First-principles data

At the DFT-r2SCAN level, V2Ca6N6H in R-3, #148 shows an average Ca Bader charge of 1.46 e, an average V Bader charge of 1.37 e, an average N Bader charge of -1.78 e and an average H Bader charge of -0.80 e.

At the DFT-r2SCAN level, GaCo3Fe2 in P-3m1, #164 shows a 3d-projected electron count per Fe site in the occupied bands of 6.6, an occupied Fe 3d band centre relative to EF of -3.22 eV, a 3d-projected electron count per Co site in the occupied bands of 7.9, an occupied Co 3d band centre relative to EF of -2.30 eV, a 4s-projected electron count per Ga site in the occupied bands of 1.3 and an occupied Ga 4s band centre relative to EF of -7.76 eV.

According to DFT-r2SCAN, AlMn6YGe5 in P-6m2, #187 has a 4d-projected electron count per Y site in the occupied bands of 2.4, an occupied Y 4d band centre relative to EF of -2.97 eV, a 3d-projected electron count per Mn site in the occupied bands of 5.8, an occupied Mn 3d band centre relative to EF of -2.37 eV, a 3p-projected electron count per Al site in the occupied bands of 2.2 and an occupied Al 3p band centre relative to EF of -3.66 eV.

According to r2SCAN shifted to the HSE06 gap, Sr2Ag2NpS5 in C2/m has a calculated offset of the absorption onset above the band gap of 0.41 eV, a photon energy at which the direct absorption coefficient reaches 10 μm⁻¹ of 2.45 eV, a direct contribution to the absorption coefficient at 589 nm of 0.018 per μm and an ideal PCE at 0.5 μm absorber thickness (direct transitions only) of 14.4 %.

At the DFT-r2SCAN level, CoFeSi in P-62m, #189 shows a Drude plasma energy ħΩ_p of 2.43 eV, a Fermi-surface rms average of vF of 2.67 ×10⁵ m/s, a ρ·λ of 30.6 ×10⁻¹⁶ Ω m², a minimum plasma frequency of 2.41 eV, a plasma frequency along the direction where it is highest of 2.44 eV and a product of resistivity and electron mean free path along the most favourable axis of 23.4 ×10⁻¹⁶ Ω m².

According to r2SCAN+rVV10, Ba8As3PCl4 in R-3m, #166 has a cell volume per atom of 35.6 A^3/atom.

At the r2SCAN shifted to the HSE06 gap level, KCaAlH6 in P312 shows an index of refraction at 589 nm for light polarized perpendicular to the c-axis of 1.72 and a refractive index nc at 589 nm of 1.68.

According to r2SCAN+U, RaCuAmO5B in P4bm, #100 has a cell volume per atom of 13.0 A^3/atom.

According to DFT-r2SCAN, Ni9TiSc2 in P4/mmm, #123 has a ⟨V_Bader⟩(Sc) of 9.2 Å3, a ⟨V_Bader⟩(Ti) of 8.9 Å3 and a ⟨V_Bader⟩(Ni) of 13.0 Å3.

At the r2SCAN+rVV10 level, C8H7BrO2 in P21 shows a bromine electric field gradient (Vzz) of 72.6 ×10²¹ V/m², an EFG asymmetry parameter η at the Br site of 0.10, an absolute value of eQV_zz/h at the bromine nucleus of 542 MHz and a frequency of the uppermost Br NQR line of 271 MHz.

At the DFT-r2SCAN level, Np3PtTl2O12 in R-3m, #166 shows a magnetization of 0.037 T.

According to DFT-r2SCAN, Sc2InN in R-3m has a 2p-projected electron count per N site in the occupied bands of 4.2 and an occupied N 2p band centre relative to EF of -4.15 eV.